Simulation summary

With HSE06//r2SCAN+rVV10, we obtain for hydroxylated rutile SnO2(110), with 4.7 terminal OH and 4.7 bridging OH per nm², after adsorbing 1.6 HCl per nm² (1.29 nm² cell) (remark: sensitive to the slab's thickness) a shift of the vacuum level from the unmodified surface (against the potential deep in the slab) of 0.13 eV.

With HSE06//r2SCAN+rVV10, we obtain for OH-terminated a-InGaZnO4 with 5.2 HF/nm² adsorbed (rearranged structure) (simulation cell with a 1.16 nm² cross-section parallel to the surface) (remark: a rebuilt layer, which a real surface needn't reach; one patch of a glass that a learned potential made) a shift of the vacuum level from the unmodified surface (against the potential deep in the slab) of 0.87 eV.

Calculations on the hydroxylated (010) face of beta-Ga2O3, originally bearing 5.8 terminal and 5.8 bridging OH per square nanometer, of which 2.9 per square nanometer are replaced by bromine (simulation cell with a 1.37 nm² cross-section parallel to the surface) with rev-vdW-DF2//r2SCAN+rVV10 yield a shift of the vacuum level from the unmodified surface (against the potential deep in the slab) of 0.85 eV.

Calculations on initially bare anatase TiO2(101), after replacing 1.7 O per nm² by 2 Br each (1.16 nm² cell) with rev-vdW-DF2//r2SCAN+rVV10 yield a shift of the vacuum level from the unmodified surface (against the potential deep in the slab) of 0.61 eV.

With rev-vdW-DF2//r2SCAN+rVV10, we obtain for F-exchanged β-Si3N4(0001) (initially 6.0 NH2 and 6.0 NH per nm², 0.7 NH2 per nm² replaced by F) (simulation cell with a 1.50 nm² cross-section parallel to the surface) a shift of the vacuum level from the unmodified surface (against the potential deep in the slab) of 0.17 eV.

With rev-vdW-DF2//r2SCAN+rVV10, we obtain for a rearranged form of α-cristobalite SiO2(101) with NH2, after replacing 1.2 NH2 per nm² by Cl (simulation cell with a 1.63 nm² cross-section parallel to the surface) (remark: the surface is metastable, as it has a lower form) a shift of the vacuum level from the unmodified surface (against the potential deep in the slab) of 0.65 eV.

Calculations on initially bare amorphous Al2O3, after adsorbing 2.7 HCl per nm² (1.11 nm² cell) with r2SCAN+rVV10 (remark: a rebuilt layer, which a real surface needn't reach; one patch of a glass that a learned potential made) yield a shift of the vacuum level from the unmodified surface (against the potential deep in the slab) of 0.06 eV.

With r2SCAN+rVV10, we obtain for initially bare (-111)-oriented monoclinic HfO2 with 6.9 × 10¹⁴ S atoms/cm² incorporated in place of O (simulation cell with a 1.31 nm² cross-section parallel to the surface) (remark: a rebuilt layer, which a real surface needn't reach) a shift of the vacuum level from the unmodified surface (against the potential deep in the slab) of 1.00 eV.